Calculated properties

dissociation step *Ni(CO)₄ → *Ni(CO)₃ + *CO on the (111) facet of NiSi terminated by both Ni and Si
functional: RPBE//rev-vdW-DF2
remark: the reactant is unbound in this method, so this means little
activation barrier relative to the adsorbed reactant: 0.20 eV

reaction RuCp(CO)2* → RuCp(CO)* + CO* on Ru(0001)
functional: RPBE//rev-vdW-DF2
activation barrier relative to the adsorbed reactant: 0.16 eV

dissociation step *Al(C₂H₅)₃Cl → *Al(C₂H₅)₂Cl + *C₂H₅ on the (110) facet of RhAl terminated by both Al and Rh
functional: RPBE//rev-vdW-DF2
activation barrier relative to the adsorbed reactant: 0.37 eV

SiH₃* → SiH₂* + H* on the Si-terminated NbSi₂(10-12) surface
functional: RPBE//rev-vdW-DF2
activation barrier relative to the adsorbed reactant: 0.17 eV

cyclo[C(CH)CHCHCHCHCH]_ads → cyclo[C(C)CHCHCHCHCH]_ads + H_ads at the molybdenum (110) surface
functional: RPBE//rev-vdW-DF2
activation barrier relative to the adsorbed reactant: 0.61 eV

the reaction CH3CNHCH* → CH3CNCH* + H* on Ir(111)
functional: optB88-vdW//rev-vdW-DF2
remark: the same calculation in rev-vdW-DF2 missed its lab check
activation barrier relative to the adsorbed reactant: 2.03 eV

decomposition of adsorbed SiHCH₃ to adsorbed CH₃ and adsorbed SiH on the Cu(111) surface
functional: RPBE//rev-vdW-DF2
activation barrier relative to the adsorbed reactant: 1.35 eV

reaction iPr-amd* → CH3CH(CH3)NCCH3* + CH3CH(CH3)N* on Si-terminated CoSi2(111), iPr-amd: N,N'-diisopropylacetamidinate
functional: rev-vdW-DF2
remark: this method missed its lab check
activation barrier relative to the adsorbed reactant: 0.92 eV

surface reaction SiH₃Br(a) → SiH₂Br(a) + H(a) on the Si termination of hexagonal MoSi₂(10-11)
functional: rev-vdW-DF2
remark: this method missed its lab check; the saddle is mainly another motion than the bond's breaking; further bonds break past the saddle
activation barrier relative to the adsorbed reactant: 0.21 eV
transition-state energy referenced to the vapor-phase reactant: -0.19 eV

decomposition of SiClF₂* into SiClF* and F* over Si/Ti-terminated TiSi₂(131) in the C54 phase (lattice constants ordered a < b < c)
functional: r2SCAN+rVV10//rev-vdW-DF2
remark: the same calculation in rev-vdW-DF2 missed its lab check
activation barrier relative to the adsorbed reactant: 0.53 eV

the reaction NH3* → NH2* + H* on Mo/N-terminated β-Mo2N(001)
functional: RPBE//rev-vdW-DF2
remark: the program warned about an electronic state
activation barrier relative to the adsorbed reactant: 1.24 eV

reaction Mo((CH3)3CN)2(N(CH3)2)2* → Mo(CH3C(CH2)(CH3)N)((CH3)3CN)(N(CH3)2)2* + H* on Si-terminated Mo3Si(110)
functional: optB88-vdW//rev-vdW-DF2
remark: the same calculation in rev-vdW-DF2 missed its lab check
activation barrier relative to the adsorbed reactant: 1.70 eV
transition-state energy referenced to the vapor-phase reactant: -1.48 eV

surface reaction CH₃NC* → CH₂NC* + H* on the Ni-terminated δ-Ni₂Si(100) surface (axes b < a < c)
functional: rev-vdW-DF2
remark: this method missed its lab check
activation barrier relative to the adsorbed reactant: 0.99 eV

the reaction HMe-amd* → Me-amd* + H* on Si-terminated IrSi(011) (axes b < a < c), HMe-amd: N,N'-dimethylacetamidine, Me-amd: N,N'-dimethylacetamidinate
functional: optB88-vdW//rev-vdW-DF2
remark: the same calculation in rev-vdW-DF2 missed its lab check
activation barrier relative to the adsorbed reactant: 0.75 eV
transition-state energy referenced to the vapor-phase reactant: -1.48 eV

*CH₃N(CH₂)NH₂ → *CH₃N(CH)NH₂ + *H over Rh(111)
functional: rev-vdW-DF2
remark: this method missed its lab check
activation barrier relative to the adsorbed reactant: 0.62 eV

the reaction CH3C(CH3)O* → CH3CCH3* + O* on Al-terminated γ-TiAl(110)
functional: optB88-vdW//rev-vdW-DF2
remark: the same calculation in rev-vdW-DF2 missed its lab check
activation barrier relative to the adsorbed reactant: 0.21 eV
transition-state energy referenced to the vapor-phase reactant: -1.49 eV

the reaction AlH2(N(CH3)3)* → AlH2* + N(CH3)3* on Ni(111)
functional: optB88-vdW//rev-vdW-DF2
remark: the same calculation in rev-vdW-DF2 missed its lab check; only an estimate, as no saddle converged; a reactant or product has no intact minimum; further bonds break past the saddle
activation barrier relative to the adsorbed reactant: 1.15 eV

reaction CoO(Cp)* → Co(Cp)* + O* on Co(0001)
functional: RPBE//rev-vdW-DF2
remark: the barrier may be too low, as DFT didn't follow the whole path; the barrier may be far too high, as the path may not begin at the reactant's lowest pose
activation barrier relative to the adsorbed reactant: 1.47 eV

elementary step CH₃CHNCH₃* + * → CH₃CNCH₃* + H* on θ-CuAl₂(001) with Al termination
functional: optB88-vdW//rev-vdW-DF2
remark: the same calculation in rev-vdW-DF2 missed its lab check
activation barrier relative to the adsorbed reactant: 1.11 eV
transition-state energy referenced to the vapor-phase reactant: -1.13 eV

loss of one H atom from adsorbed CHNH₂ to the N/Ti-terminated TiN(100) surface, leaving CNH₂* and H*
functional: rev-vdW-DF2
remark: this method missed its lab check
activation barrier relative to the adsorbed reactant: 1.33 eV

loss of one H atom from adsorbed CH₃C(CH₃)NCCHN to the Co/Si-terminated CoSi(100) surface, leaving CH₃C(CH₂)NCCHN* and H*
functional: RPBE//rev-vdW-DF2
activation barrier relative to the adsorbed reactant: 0.78 eV

surface step Al(Me-amd)(CH₃)₂* → Al(CH₃)₂* + Me-amd* on the Al/Sc-terminated Al₃Sc(111) surface, Me-amd: N,N'-dimethylacetamidinate
functional: optB88-vdW//rev-vdW-DF2
remark: the same calculation in rev-vdW-DF2 missed its lab check
activation barrier relative to the adsorbed reactant: 0.45 eV
transition-state energy referenced to the vapor-phase reactant: -0.95 eV

loss of one H atom from adsorbed CH₃CH₂CH₂C to the Al/Ni-terminated NiAl(110) surface, leaving CH₃CH₂CHC* and H*
functional: optB88-vdW//rev-vdW-DF2
remark: the same calculation in rev-vdW-DF2 missed its lab check
activation barrier relative to the adsorbed reactant: 0.82 eV